Computed values

CsK$_2$RhO$_2$ (#139) by vdW-DF-cx → computed electronic band gap 0.8 eV
HfSiC2 (R3m), +2.25% uniaxial strain along [0001], other dimensions held by r2SCAN → absorption edge at α = 10 μm⁻¹ 2.014 eV, optical reflectance for 589 nm light 35.27 %, n at 589 nm 3.826, k (589 nm) 0.593, n at 193 nm 2.563, k (193 nm) 2.126
RbTlAg$_2$Te$_2$ (#58), P2/m atomic arrangement with 75% mixed pairs by PET-OMAD-S (machine-learned potential) (remark: doubtful: a label or description may not fit the structure that was computed) → E − E(P-3m1 order, 25% unlike pairs) 15.32 meV per atom
δ-Ni$_2$Al$_3$ by PET-OMat-S (machine-learned potential) → volume 14 Å3/atom
C$_3$H$_5$NO$_2$ (#2) by rVV10 → volume 8 Å3/atom
foordite tin niobate, -3.6% strain along [100], no Poisson relaxation by r2SCAN → hole eff. mass (directional harmonic avg.) 0.803 m_e, elastic strain energy 11.67 meV per atom, applied uniaxial stress (σ > 0 for tension) -7.657 GPa
ordered Ti$_2$Sn$_{0.5}$Si$_{0.5}$C (#187) by PET-OMat-S (machine-learned potential) (remark: without LO-TO splitting) → top zone-centre optical mode 613 1/cm
BaGe$_2$ (barium digermanide) (#191) by PBEsol (remark: doubtful) → mean Fermi velocity ⟨v$_F$⟩ 5.346 10⁵ m/s
Sr$_4$Ga$_6$O$_{12}$S (#217) by PBEsol (remark: without LO-TO splitting) → top zone-centre optical mode 770 1/cm
KGaSe$_2$ (#122) by r2SCAN → enthalpy of formation -1.1 eV per atom
ordered Al$_{0.5}$In$_{0.5}$S (#166) by PBEsol → c$_{33}$ 121.4 GPa, c$_{44}$ 14.87 GPa, Poisson's ratio (Voigt–Reuss–Hill average) 0.321, isotropic aggregate V$_P$ 4.756 km/s, aggregate shear-wave velocity V$_S$ 2.439 km/s, Debye temperature from elastic constants 300.5 K
perovskite LaNiO$_3$ (#167), -1.2% axial strain in the [1-100] direction by PBEsol+DMFT (remark: doubtful: the cells may differ in a second way, such as a distortion that only some of them made, so their differences needn't come from the stated change) → m*/m$_{band}$ 2.638
CsGaTe$_2$ (#40) by r2SCAN → electron effective mass 0.76 m_e
Ag$_2$CdSiSe$_2$Te$_2$ (#8) by vdW-DF-cx (remark: doubtful: it includes the strain energy of another functional's geometry) → energy relative to the Fmm2 ordering -5.861 meV per atom
TaW$_5$Mo$_4$ (#123) by EAM (force field) → c$_{44}$ 130.6 GPa, Poisson's ratio (Voigt–Reuss–Hill average) 0.300, isotropic aggregate V$_P$ 5.463 km/s, aggregate shear-wave velocity V$_S$ 2.918 km/s, Debye temperature from elastic constants 384.6 K
Hf$_8$Ni (#139) by MACE-MPA-0 (machine-learned potential) → enthalpy of formation 0.0 eV per atom
PdN$_2$F$_{14}$ (#87), +4.5% biaxial strain parallel to (001) by LDA → volume 11 Å3/atom
ordered NbMo$_{0.5}$W$_{0.5}$Se$_4$ (#6), ε$_{biax}$ = +2% in the (001) plane, all other strains zero by GFN1-xTB (tight binding) (remark: doubtful: it relaxed to a cell whose proportions differ from the given one's by over 8%) → mean density of states in a window of roughly ±0.4 eV centred on E$_F$ 0.575 states/eV per atom, elastic strain energy 7.072 meV per atom, average in-plane stress (tensile positive) 2.898 GPa
Mn2O3 (R-3) by PBEsol → magnetic moment per atom 0.0 μB/atom
Ca4PbBi2O2 (Pmm2) by SevenNet-0+D3(BJ) (machine-learned potential) (remark: without LO-TO splitting) → top zone-centre optical mode 370 1/cm
AgNi$_2$InSb (#156) by r2SCAN → density 9.022 g cm⁻³, mean nearest-neighbour distance 2.605 angstrom, lattice constant a 4.232 angstrom, c lattice constant 5.480 angstrom, mean distance between the silver site and the 11 closest atoms 2.870 angstrom
CoGaAl (#131), +1% axial strain in the [001] direction by HSE06 → mean density of states in a window of roughly ±0.2 eV centred on E$_F$ 0.319 states/eV per atom
FeCo2Pt (P4/mmm) by r2SCAN-L → mean density of states in a window of roughly ±0.2 eV centred on E$_F$ 0.836 states/eV per atom, mean Fermi velocity ⟨v$_F$⟩ 3.731 10⁵ m/s, spin polarisation of the electronic states near the Fermi level -60.05 %, highest spin moment of any atom 2.849 Bohr magnetons
NaCl (table salt) (#160) by PBEsol → hole eff. mass (directional harmonic avg.) 2.132 m_e, Hill-averaged shear modulus G$_H$ 2.26 GPa, Young's modulus E in the Hill approximation 6.51 GPa, c$_{11}$ 22.95 GPa, c$_{12}$ 18.26 GPa [expt.: NaCl (Fm-3m): shear modulus = 14.69 GPa (polycrystal, 298 K, compacted fine pure powder); NaCl (rock salt, Fm-3m): Young's modulus = 40 GPa]